{"formula": "Ra₄CuAsS₃", "sg": "No. 129", "xc": "r²SCAN", "enthalpy of formation [eV atom⁻¹]": -1.71}
{"formula": "InPO₄ (indium(III) phosphate)", "sg": "No. 141", "xc": "r2SCAN+rVV10", "enthalpy of formation [eV atom⁻¹]": -2.28}
{"formula": "CsZr₄N₅", "sg": "No. 166", "xc": "r2SCAN+rVV10", "enthalpy of formation [eV atom⁻¹]": -1.70}
{"formula": "Pb2TiO4", "sg": "P42/mbc", "xc": "r²SCAN", "enthalpy of formation [eV atom⁻¹]": -2.15}
{"formula": "Rb₄Mg₃Cl₁₀", "sg": "No. 139", "xc": "r2SCAN+rVV10", "enthalpy of formation [eV atom⁻¹]": -2.30}
{"formula": "Mg₆ScHf₅N₁₂", "sg": "No. 10", "xc": "r²SCAN", "enthalpy of formation [eV atom⁻¹]": -1.62}
{"formula": "CdAs₂O₆ (cadmium metaarsenate)", "sg": "No. 193", "xc": "r2SCAN+rVV10", "enthalpy of formation [eV atom⁻¹]": -1.46}
{"formula": "Mg₆GeO₈", "sg": "No. 63", "xc": "HSE06", "enthalpy of formation [eV atom⁻¹]": -2.59}
{"formula": "NbSn₂", "sg": "No. 70", "xc": "r²SCAN", "enthalpy of formation [eV atom⁻¹]": -0.11}
{"formula": "ordered Hf₀.₅Zr₀.₅I₄", "sg": "No. 2", "xc": "r²SCAN", "enthalpy of formation [eV atom⁻¹]": -1.07}
{"formula": "Ir₂SnSb", "sg": "No. 187", "xc": "r²SCAN", "enthalpy of formation [eV atom⁻¹]": -0.26}
{"formula": "SiH", "sg": "P-3m1", "xc": "HSE06+D3", "enthalpy of formation [eV atom⁻¹]": 0.07}
{"formula": "Dy₃CdO₂(BH₄)₂Br₃F₂", "sg": "No. 143", "xc": "r2SCAN+rVV10", "enthalpy of formation [eV atom⁻¹]": -1.64}
{"formula": "La6Mg5Be7P6N24", "sg": "P1", "xc": "HSE06", "enthalpy of formation [eV atom⁻¹]": -1.13}
{"formula": "CuIn₃₁P₃₁I", "sg": "No. 160", "xc": "r2SCAN+rVV10", "enthalpy of formation [eV atom⁻¹]": -0.34}
{"formula": "Sr5Y2Pd17", "sg": "Cmm2", "xc": "r²SCAN", "enthalpy of formation [eV atom⁻¹]": -0.66}
{"formula": "BaLuAgTe3", "sg": "Cmcm", "xc": "r2SCAN+rVV10", "enthalpy of formation [eV atom⁻¹]": -1.42}
{"formula": "Rb₂NaCrF₆", "sg": "No. 225", "xc": "r2SCAN+U", "enthalpy of formation [eV atom⁻¹]": -3.15}
{"formula": "Sb9Te", "sg": "P-3m1", "xc": "r2SCAN+D4", "enthalpy of formation [eV atom⁻¹]": -0.02}
{"formula": "ordered HgSe₀.₇₅S₀.₂₅", "sg": "No. 121", "xc": "r2SCAN+rVV10", "enthalpy of formation [eV atom⁻¹]": -0.22}
{"formula": "MgInAsTe", "sg": "No. 31", "xc": "r2SCAN+rVV10", "enthalpy of formation [eV atom⁻¹]": -0.65}
{"formula": "Cs₃TlGa₄Te₈", "sg": "No. 3", "xc": "r²SCAN", "enthalpy of formation [eV atom⁻¹]": -0.75}
{"formula": "RuNb₈O₉", "sg": "No. 47", "xc": "r²SCAN", "enthalpy of formation [eV atom⁻¹]": -2.06}
{"formula": "Ba₃AlHO₄", "sg": "No. 140", "xc": "r2SCAN+rVV10", "enthalpy of formation [eV atom⁻¹]": -2.75}
{"formula": "Lu₁₅AgBi₁₆O₄₈", "sg": "No. 1", "xc": "HSEsol", "enthalpy of formation [eV atom⁻¹]": -2.30}
{"formula": "Cs2TiTe3", "sg": "C2/m", "xc": "r2SCAN+rVV10", "enthalpy of formation [eV atom⁻¹]": -1.13}
{"formula": "ZrGaAlSi", "sg": "No. 119", "xc": "r²SCAN", "enthalpy of formation [eV atom⁻¹]": -0.45}
{"formula": "TiGa₂Al₂", "sg": "No. 139", "xc": "r²SCAN", "enthalpy of formation [eV atom⁻¹]": -0.32}
{"formula": "LaPd₃Si₂", "sg": "No. 74", "xc": "r²SCAN", "enthalpy of formation [eV atom⁻¹]": -0.83}
{"formula": "CaTeO₄ (calcium tellurate)", "sg": "No. 60", "xc": "r²SCAN", "enthalpy of formation [eV atom⁻¹]": -1.96}
{"formula": "KB₂C₄N", "sg": "No. 2", "xc": "r2SCAN+rVV10", "enthalpy of formation [eV atom⁻¹]": -0.44}
{"formula": "LaPa₃N₄", "sg": "No. 129", "case": "treated as non-magnetic", "xc": "r²SCAN", "enthalpy of formation [eV atom⁻¹]": -1.70}